First-principles data

Within vdW-DF-C09, Sb-site Sn (next to 1 B) in In3B2AlSb6 in P2 (1 in 12) is found to have an average DOS within approximately ±0.4 eV of the Fermi level of 0.169 states/eV per atom.
Within DFT (PBEsol), SnGeSi4(100) in Imm2 (6.0 Å film, hydrogen-capped) is found to have an E_vac − E_VBM of 4.55 eV.
A (111) thin film of Ru (about 11 Å thick, with Ir for the outermost Ru) was studied in r2SCAN meta-GGA, where its average DOS within approximately ±0.2 eV of the Fermi level equals 1.067 states/eV per atom.
Within DFT (PBE), ordered Hf0.5Zr0.5Si(010) in Pmc2_1 (5.3 Å film) is found to have a surface energy of 2.25 J m-2.